Computed values

rhenium–platinum neutral-atom pair in isolation, most stable electronic state found, E = 0 for the dissociated atoms
functional: scalar-relativistic MP2
remark: not checked against measurements; lacks spin-orbit coupling, which matters here
energy relative to the separated atoms at R = 1.8 Å: 2.159 eV
energy relative to the separated atoms at R = 2 Å: -2.194 eV

O vacancy near the interface of monoclinic HfO2(001) on amorphous SiO2, 2.5 Å into the monoclinic HfO2 from interface 1, total charge +2, reaction: H in the O vacancy + H on a nearby anion → the vacancy + H2
functional: r²SCAN + harmonic transition-state theory
remark: one path at one site in one model; only H's modes are counted; no tunnelling; not checked against measurements
forward kinetic isotope effect, kH/kD, at 125 °C: 2.8
forward kinetic isotope effect, kH/kD, at 400 °C: 2.0
KIE (kH/kD) of the reverse reaction at 125 °C: 2.4
KIE (kH/kD) of the reverse reaction at 400 °C: 2.0

layered hexagonal (held flat) AlN with Er on 8.33% of the cation sites, stress-free, one quasi-random Al44Er4N48 cell
functional: r²SCAN+rVV10
mean Bader charge on Al atoms: 2.52 e
mean Bader charge on Er atoms: 1.89 e
mean Bader charge on N atoms: -2.47 e

aqueous conversion of [Ru(P2O7)(H2O)4]⁻ (octahedral, doublet, ligand bound by 2 phosphoryl O) to [Ru(HP2O7)(OH)(H2O)3]⁻ (octahedral, doublet, ligand bound by 2 phosphoryl O, protonated at phosphoryl O), balanced by liquid water; ligand, in any protonation state: pyrophosphate
functional: PBE0-D3(BJ)/SMD//B3LYP-D4 with no outer waters
remark: not checked against measurements
standard Gibbs energy difference (products − reactants) at 25 °C: -4.2 kJ/mol

gas-phase dissociation Mg(vinyl)Cl⁻ → MgCl + C2H3⁻
functional: ωB97M-V//ωB97X-D3(BJ)
remark: not checked against measurements
reaction energy for dissociation at 0 K: 2.94 eV

HfO2(-111) (monoclinic, fluorinated, F coverage 18.3 nm⁻²), surface Hf atom (bonded to 4 F and 4 O; 2.2 Å below the adsorbate-free surface's top heavy atom; one of 2 alike) beside intact adsorbed pyridine, coverage 0.76 × 10¹⁴ cm⁻²
functional: r²SCAN ΔSCF on r²SCAN+rVV10 geometries
remark: its lab check passed, but had no case like this; the surface is metastable, as it has a lower form; a bond of the surface opens; less sure for a transition metal in a compound
Hf 4f7/2 chemical shift referenced to the substrate's own Hf 4f7/2 line: 0.92 eV
Hf 4f7/2 BE shift from the substrate line (initial-state part only): 0.59 eV
final-state (screening) contribution to the Hf 4f7/2 binding energy shift from the substrate line: 0.33 eV

C segregated to the coincidence interface between Ir(111) and TiN(001), areal solute density 1/1.02 nm⁻², commensurate 16:11 surface cells, θ = 4.3°, ε(TiN) = 3.6%, 0.3%
functional: DFT (r2SCAN)
remark: this method missed its lab check; an idealized interface, with no sites tried inside the TiN
Rice-Wang embrittlement energy per solute atom, signed negative for embrittlers and positive for cohesion enhancers, solute ending up on the TiN fracture surface: 1.84 eV
areal change in work of separation caused by the solute (negative if embrittling), solute on the TiN fracture surface: 0.29 J/m²

amorphous Ga-Zn oxide (Ga:Zn = 1:5), Zn atom (bonded to 5 O; to 4 O without the defect; 3.83 Å from the defect) at an O vacancy holding one H (charge -1; as H on metal; the missing O was bonded to 4 Zn; nearest metals Zn at 1.8 Å, Zn at 1.8 Å, Zn at 2.2 Å, Zn at 2.7 Å and Zn at 3.3 Å)
functional: DFT (r2SCAN)
remark: such values missed their lab check; a learned potential made the glass; metals trap two of the electrons, and in HSE06 such forms are almost never as stable as charge +1
⁶⁷Zn C_Q: 21.1 MHz
asymmetry parameter of the nuclear quadrupole interaction: 0.55

reaction of the OH⁻ anion with SiH(GeH3)(SiH3)–GeH3 (model compound for SiGe) that cleaves the Si–Ge linkage in water, extra explicit H2O: 3, etchant: 1 mol/L, pathway: direct, no adduct
functional: PBE0-D3(BJ)/SMD//B3LYP-D4
remark: this method missed its lab check; the change with temperature is unreliable; ωB97M-V's barriers for Ge and SiGe are far above those from measured etch rates
log₁₀(k_TST/s⁻¹) per bond (80 °C, [etchant] = 1 M): 0.7

an extra Al atom in amorphous Ti47N33O20, relaxed from the largest voids, mean over sites
functional: RPBE on r²SCAN geometries
remark: not checked against measurements; a learned potential made the glass
solution energy relative to bulk Al: 0.40 eV

2H-WS2, Rh replacing W (Rh_W)
functional: hybrid DFT (HSE06)
shortest Rh–S separation, defect charge -2: 2.28 Å
displacement of Rh from the lattice site in charge state -2: 0.62 Å

otherwise H-terminated Si(111), reaction B2H6(g) → BH3* + BH3(g) (dissociative adsorption) at two neighbouring top atoms (bare Si and bare Si), cell cross-section 1.15 nm² parallel to the surface
functional: r²SCAN+rVV10
remark: this method missed its lab check on barriers; a lower path may exist; the products lie above the transition state; the saddle covers only part of the step
activation barrier from the adsorbed state: 0.36 eV
energy of the transition state above the separated reactants: 0.09 eV
Ea,overall incl. desorption (largest energy increase from any state to a later one): 1.15 eV

glassy SiO2 of low density, one H2 molecule, single-cell bottleneck in a ring containing 9 silicon and 9 oxygen atoms, center-to-nearest-atom distance 2.68 Å in the pristine glass, closest approach 2.52 Å between H and O
functional: r²SCAN+rVV10
remark: not checked against measurements; the glass is a bond-switching model; one of the path's saddles is unconfirmed, so the barrier may be too low
permeation barrier (highest point on the lowest-barrier path through the glass, relative to the free gas): -0.02 eV
migration energy Em (deepest site to the peak of the lowest-barrier path across the glass): 0.10 eV
ΔZPE (permeation barrier): 0.06 eV

*CH3NH → *CH3N + *H on the N/Ti-terminated TiN(100) facet
functional: harmonic transition-state theory on r²SCAN+rVV10//rev-vdW-DF2
remark: the same calculation in rev-vdW-DF2 missed its lab check on barriers
log10(kf/s⁻¹) at 200 °C: -2.3
log10(kf/s⁻¹) at 300 °C: 0.4
log10(kf/s⁻¹) at 400 °C: 2.3
300 °C reverse rate constant per site at unit coverages, log10(k/s⁻¹): 6.7

third intermediate in the aqueous cleavage of the In-O bond of In(OH)2(H2O)-OZn(OH)(H2O)2 (a cluster model of an oxide of In, Ga, Zn or Sn, such as IGZO or ITO) by H2O2 (keeping its O-O bond), 3 further explicit waters, etchant at 1 mol/L, a path on which the metal first binds the new group; at this point: with the bond whole and a new group other than water on the metal
functional: B3LYP-D4/C-PCM
In-O bond distance (bond to the leaving group): 2.438 Å

amorphous InGaZnO4 with a surface OH density of 6.9 nm⁻², Cl atom (bonded to Ta; Cl-Ta 2.35 Å) of intact adsorbed TaCl5, coverage 0.86 × 10¹⁴ cm⁻²
functional: r²SCAN ΔSCF on r²SCAN+rVV10 geometries
remark: not checked against measurements; one small patch, and a learned potential made the glass; the surface is metastable, as it has a lower form; at best metastable, as a reacted form is lower; a bond of the surface opens
Cl 2p3/2 binding energy shift vs. Ta-bonded Cl in gaseous TaCl5 (Cl–Ta bond length 2.27 Å): -3.27 eV
initial-state part of the Cl 2p3/2 shift (relative to Cl bonded to Ta in gaseous TaCl5, 2.27 Å from its heavy neighbour): -2.32 eV
final-state (screening) part of the Cl 2p3/2 shift (relative to Cl bonded to Ta in gaseous TaCl5, 2.27 Å from its heavy neighbour): -0.95 eV

gas-phase reaction Zr(NHMe)4 → Zr(NHMe)3 + NHMe
functional: a collision-limit estimate on PBE0-D3(BJ)
remark: not checked against measurements
upper limit of log10 k∞ (k∞ in s⁻¹) at 200 °C: -21.2
upper limit of log10 k∞ (k∞ in s⁻¹) at 300 °C: -14.2
upper limit of log10 k∞ (k∞ in s⁻¹) at 400 °C: -9.3

hexafluorobutadiene adsorbed on bare Mo(110), coverage 0.89 per nm², reacted: split into C4F4 (on Mo) and 2 × F (on Mo), 2 C-F bonds opened
functional: r²SCAN+rVV10
remark: this method missed its lab check; other products may be lower
reactive adsorption energy relative to the gas-phase molecule (negative = exothermic): -7.80 eV

amorphous In-Ga-Zn oxide (In:Ga:Zn = 1:1:4), O atom (bonded to 1 Ga and 3 Zn at 1.80 to 2.36 Å), defect-free, quenched sample 1
functional: DFT (r2SCAN)
remark: such values missed their lab check; a learned potential made the glass
C_Q(¹⁷O): -3.57 MHz
asymmetry parameter of the nuclear quadrupole interaction: 0.72

atomic P adlayer on Ir(111), 1.03 nm² of surface per periodic cell
functional: RPBE//rev-vdW-DF2
average formation energy per adsorbate with respect to PH3 and H2 gases, 13.6 adsorbates/nm²: -0.72 eV
average formation energy per adsorbate with respect to PH3 and H2 gases, 15.5 adsorbates/nm²: -0.51 eV
average formation energy per adsorbate with respect to PH3 and H2 gases, 17.4 adsorbates/nm²: -0.32 eV

an adatom of Os on free-standing monolayer 2H-MoTe2
functional: hybrid DFT (HSE06)
charge state with the lowest formation energy at midgap EF: 0.00 e
highest stable charge state: 1 e
most negative stable charge state: -1 e

amorphous phase of Al2O3, one He atom, at the migration bottleneck of one model cell, inside a ring containing 5 Al and 5 O, centre 1.58 Å from the nearest atom of the guest-free glass, minimum guest–host distance 1.74 Å (He–Al)
functional: r²SCAN+rVV10
remark: a learned potential made the glass; bonds of the glass change
hop distance over the barrier: 6.3 Å
greatest start-to-end displacement of an atom of the glass matrix in the activated hop: 0.1 Å
single-jump Ea from the less stable side (coarser settings): 1.44 eV
activation energy for that single hop out of the deeper well (coarser computational settings): 1.59 eV

gaseous MoCpH(CO), name: carbonyl(cyclopentadienyl)hydridomolybdenum
functional: binary-encounter-Bethe (BEB) theory on Hartree-Fock orbitals with an ωB97M-V threshold
remark: not checked against measurements; Hartree-Fock's electronic state may differ from DFT's
rate coefficient for ionization by electron impact (Maxwell–Boltzmann distribution, k_BT_e = 2 eV): 1.4e-15 m³/s
rate coefficient for ionization by electron impact (Maxwell–Boltzmann distribution, k_BT_e = 3 eV): 7.4e-15 m³/s
rate coefficient for ionization by electron impact (Maxwell–Boltzmann distribution, k_BT_e = 5 eV): 3.6e-14 m³/s
rate coefficient for ionization by electron impact (Maxwell–Boltzmann distribution, k_BT_e = 10 eV): 1.5e-13 m³/s

gas-phase reaction Al(iPr-amd)(CH3)2 → Al(CH3CH(CH3)NC(CH2)NCH(CH3)CH3)(CH3) + CH4, iPr-amd: N,N'-diisopropylacetamidinate
functional: ωB97M(2)//PBE0-D3(BJ)
remark: not checked against measurements
ΔrH(298 K): 138.8 kJ/mol